Relaxed structures from a DFT study of Ru at the coincidence interface of W(001) with TiN(001)

They can include metastable forms and reference structures, such as a clean host or a free molecule. Learned potentials proposed many of the starting structures, and made any amorphous part.

A slab (N36RuTi36W71), relaxed in r2SCAN with the first 26 atoms held:
144
Lattice="6.3378 6.3378 0 -6.3378 6.3378 0 0 0 34.14" pbc="T T F"
N 4.22 8.4 12.74
Ti -2.116 4.141 12.835
Ti 2.026 4.206 12.84
N -2.119 6.201 12.781
Ti 0.068 2.067 12.921
N -0.037 4.132 12.942
Ti -4.272 6.193 12.874
Ti 0.036 6.19 12.873
Ti 2.041 8.398 12.907
Ti 0.068 10.536 12.866
Ti 4.22 6.175 13.001
N 2.133 6.314 12.973
N 6.306 6.317 12.971
N -4.193 8.297 13.003
N -0.04 8.288 12.989
Ti -2.117 8.389 13.007
N 2.137 10.468 12.963
N -2.12 10.441 13.229
W -0.519 0.673 15.1
W -3.765 3.986 15.102
W -0.496 3.985 15.098
W 2.596 7.008 15.104
W -3.68 7.329 15.145
W -0.574 7.338 15.132
W 2.849 3.907 15.223
W -0.785 10.265 15.238
Ru -1.6 4.139 4.822
N 0.029 1.986 6.549
Ti 0.008 4.128 6.454
N 2.121 4.13 6.526
N -4.233 6.251 6.521
N 4.222 6.258 6.496
N -2.115 8.344 6.504
N 2.103 8.354 6.515
N -0.025 10.468 6.522
Ti -2.126 6.269 6.571
N 0.025 6.284 6.556
Ti 4.212 8.332 6.565
N -2.183 4.132 6.652
Ti 2.117 6.251 6.68
Ti -4.221 8.351 6.683
Ti -0.006 8.357 6.688
Ti -2.105 10.47 6.694
Ti 2.049 10.469 6.66
Ti -0.006 12.583 6.687
Ti -2.099 4.132 8.642
N 0.002 4.131 8.643
N -2.118 6.25 8.624
N 4.22 8.351 8.618
Ti -0.015 2.052 8.668
Ti 2.089 4.136 8.716
Ti -4.224 6.233 8.678
Ti -0.014 6.206 8.677
N 2.11 6.249 8.677
Ti 4.224 6.23 8.663
N -4.229 8.357 8.681
Ti -2.114 8.373 8.673
N -0.004 8.355 8.684
Ti 2.115 8.366 8.669
N -2.121 10.471 8.698
Ti 0 10.476 8.72
N 2.102 10.469 8.656
N -0.005 12.59 8.684
N 0.006 2.024 10.806
N -2.116 4.133 10.752
Ti -0.011 4.119 10.786
N 2.11 4.133 10.803
N -4.232 6.246 10.796
N -0.004 6.247 10.791
N 4.221 6.234 10.834
Ti -2.119 6.299 10.816
Ti 2.137 6.279 10.788
Ti -4.197 8.345 10.812
Ti -0.04 8.343 10.813
Ti 4.222 8.317 10.828
N -2.117 8.37 10.846
N 2.098 8.361 10.805
Ti -2.122 10.459 10.812
N -0.014 10.469 10.822
Ti 2.119 10.46 10.751
Ti -0.033 12.619 10.798
W -2.131 2.386 16.594
W 1.019 2.396 16.636
W -5.287 5.554 16.624
W -2.129 5.565 16.6
W 1.024 5.553 16.62
W 1.056 8.736 16.638
W 4.202 5.592 16.712
W -2.131 8.706 16.778
W -3.707 3.977 18.247
W -0.558 3.977 18.246
W -0.543 0.816 18.257
W 2.607 3.982 18.278
W -3.724 7.129 18.267
W -0.537 7.13 18.261
W 2.617 7.156 18.261
W -0.534 10.319 18.284
W -2.133 2.395 19.812
W 1.03 2.39 19.831
W -5.298 5.56 19.831
W -2.132 5.555 19.82
W 1.036 5.562 19.833
W 4.207 5.568 19.848
W 1.043 8.73 19.832
W -2.131 8.728 19.865
W -0.549 0.808 21.415
W -3.716 3.975 21.414
W -0.548 3.977 21.421
W 2.621 3.976 21.418
W -3.716 7.145 21.419
W -0.547 7.143 21.412
W 2.621 7.147 21.426
W -0.546 10.315 21.423
W -2.13 2.393 22.988
W 1.032 2.396 22.999
W -5.299 5.562 23
W -2.127 5.556 22.997
W 1.032 5.556 23.007
W 4.202 5.561 23.008
W -2.134 8.728 23.013
W 1.038 8.725 23.002
W -0.552 0.819 24.573
W -3.705 3.971 24.573
W -0.541 3.982 24.613
W 2.6 3.965 24.556
W -0.558 7.123 24.555
W 2.62 7.143 24.597
W -3.697 7.162 24.574
W -0.548 10.313 24.571
W -2.112 2.413 26.148
W -5.271 5.592 26.146
W 1.054 2.394 26.198
W 4.172 5.521 26.17
W -2.128 5.577 26.198
W 1.028 5.553 26.218
W -2.132 8.73 26.214
W 0.997 8.696 26.168
W 2.609 3.948 27.572
W 5.629 6.957 27.63
W -0.573 7.137 27.571
W -3.693 7.164 27.584
W 2.812 7.34 27.645
W 2.431 10.155 27.63
W -0.338 10.519 27.64

A slab (N36RuTi36W71), relaxed in r2SCAN with the first 26 atoms held:
144
Lattice="6.3378 6.3378 0 -6.3378 6.3378 0 0 0 34.14" pbc="T T F"
N 4.22 8.4 12.74
Ti -2.116 4.141 12.835
Ti 2.026 4.206 12.84
N -2.119 6.201 12.781
Ti 0.068 2.067 12.921
N -0.037 4.132 12.942
Ti -4.272 6.193 12.874
Ti 0.036 6.19 12.873
Ti 2.041 8.398 12.907
Ti 0.068 10.536 12.866
Ti 4.22 6.175 13.001
N 2.133 6.314 12.973
N 6.306 6.317 12.971
N -4.193 8.297 13.003
N -0.04 8.288 12.989
Ti -2.117 8.389 13.007
N 2.137 10.468 12.963
N -2.12 10.441 13.229
W -0.519 0.673 15.1
W -3.765 3.986 15.102
W -0.496 3.985 15.098
W 2.596 7.008 15.104
W -3.68 7.329 15.145
W -0.574 7.338 15.132
W 2.849 3.907 15.223
W -0.785 10.265 15.238
Ru -4.2 6.725 4.835
N -2.112 4.125 6.511
N 2.116 4.137 6.526
N 4.233 6.248 6.497
N -0.019 6.252 6.503
N 2.11 8.346 6.491
Ti -4.223 8.364 6.467
N -0.014 10.461 6.546
N -0.034 2.047 6.55
Ti -2.091 6.244 6.567
N -2.081 8.392 6.558
Ti -0.032 12.58 6.603
Ti -0.009 4.133 6.67
N -4.234 6.187 6.676
Ti 2.117 6.26 6.681
Ti -0.002 8.362 6.691
Ti 4.218 8.36 6.654
Ti 2.108 10.412 6.655
Ti -2.112 10.475 6.695
N -2.109 6.245 8.624
N 4.226 8.359 8.641
Ti 0.035 2.006 8.67
Ti -2.125 4.149 8.659
N -0.006 4.129 8.652
Ti 2.105 4.122 8.713
Ti 0.015 6.243 8.679
N 2.111 6.241 8.68
Ti 4.206 6.246 8.667
Ti -4.227 6.262 8.663
Ti -2.145 8.344 8.674
N -4.227 8.366 8.668
N -0.012 8.363 8.686
Ti 2.102 8.357 8.675
N -2.114 10.47 8.695
Ti 0.008 10.489 8.716
N 2.108 10.466 8.656
N -0.011 12.585 8.661
Ti -0.02 4.121 10.738
N 0.009 2.024 10.806
N -2.117 4.134 10.77
N 2.114 4.127 10.804
N -0.007 6.247 10.79
N 4.226 6.231 10.834
N -4.232 6.251 10.776
Ti -2.114 6.293 10.815
Ti 2.138 6.28 10.781
Ti -0.044 8.349 10.817
Ti 4.226 8.326 10.815
N -2.119 8.375 10.85
N 2.098 8.362 10.806
Ti -2.114 10.46 10.819
N -0.012 10.47 10.821
Ti 2.118 10.457 10.759
Ti -0.039 12.613 10.822
Ti -4.192 8.355 10.862
W -2.13 2.387 16.593
W 1.019 2.395 16.638
W -5.288 5.553 16.624
W -2.129 5.564 16.6
W 1.025 5.552 16.621
W 1.056 8.736 16.638
W 4.203 5.593 16.712
W -2.13 8.706 16.778
W -3.706 3.977 18.247
W -0.558 3.977 18.248
W -0.543 0.817 18.258
W 2.607 3.981 18.278
W -3.725 7.129 18.267
W -0.537 7.13 18.261
W 2.617 7.155 18.261
W -0.534 10.319 18.284
W -2.132 2.395 19.812
W 1.031 2.39 19.832
W -5.298 5.56 19.831
W -2.132 5.554 19.819
W 1.036 5.562 19.834
W 4.207 5.568 19.848
W 1.043 8.73 19.832
W -2.131 8.728 19.865
W -0.549 0.808 21.416
W -3.716 3.974 21.414
W -0.547 3.976 21.422
W 2.621 3.976 21.418
W -3.716 7.145 21.42
W -0.547 7.143 21.412
W 2.622 7.147 21.426
W -0.546 10.315 21.423
W -2.13 2.393 22.988
W 1.032 2.395 23
W -5.299 5.562 23.001
W -2.127 5.555 22.997
W 1.032 5.556 23.007
W 4.202 5.561 23.008
W -2.134 8.727 23.014
W 1.038 8.725 23.002
W -0.552 0.819 24.573
W -3.705 3.971 24.573
W -0.541 3.982 24.614
W 2.6 3.964 24.556
W -0.558 7.123 24.555
W 2.62 7.143 24.598
W -3.697 7.162 24.575
W -0.548 10.313 24.571
W -2.112 2.413 26.148
W -5.271 5.592 26.146
W 1.053 2.394 26.198
W 4.172 5.52 26.17
W -2.128 5.577 26.198
W 1.029 5.552 26.218
W -2.132 8.73 26.214
W 0.997 8.696 26.167
W 2.609 3.948 27.572
W 5.628 6.957 27.63
W -0.572 7.136 27.571
W -3.693 7.163 27.584
W 2.813 7.339 27.645
W 2.432 10.156 27.629
W -0.339 10.519 27.64
